Computed values

In the lab, TaB2 (hexagonal, P6/mmm) shows a formation enthalpy of -209.2 kJ/mol (298 K). r²SCAN-L predicts that TaB2 [R-3m] has a formation enthalpy of -0.33 eV/atom.
GW (G0W0@PBE) predicts that tetragonal Ba2BeN2 [I4/mmm] (+1.5% uniaxial strain along [100]) has a calculated minimum direct band gap of 1.672 eV.
hybrid DFT (HSE06) gives CoPtSi [F-43m] a DOS within ~0.2 eV of E_F of 0.279 states/eV per atom and a ⟨v_F⟩ of 10.15 10⁵ m/s.
DFT (LDA) gives monoclinic SrY3Si4 [Cm] a DOS within ~0.4 eV of E_F of 0.570 states/eV per atom and an YSi–SrSi mixing energy (Cmcm endmembers as reference) of 67.82 meV atom⁻¹.